First-principles data

Formula & Symmetry & Method & ΔHf [eV/atom] \\
\hline
orthorhombic Cs₂Li₃FeO₄ & Ibam, #72 & PBE+U & -1.9 \\
monoclinic ordered Zr₁.₅Ti₀.₅O₃Se & Pm, #6 & DFT (PBE) & -2.7 \\